First-principles data

Calculations on Sr2Ni2Pd4Sn (C2) with optB86b-vdW (remark: doubtful: it includes the strain energy of another functional's geometry) yield a formation energy referenced to the C2/m phases of Sr$_2$Pd$_6$Sn and Sr$_2$Ni$_6$Sn of 20.31 meV atom⁻¹.
Calculations on Sr2Ni3Pd3Sn (P1) with optB86b-vdW (remark: doubtful: it includes the strain energy of another functional's geometry) yield a formation energy referenced to the C2/m phases of Sr$_2$Pd$_6$Sn and Sr$_2$Ni$_6$Sn of 10.82 meV atom⁻¹.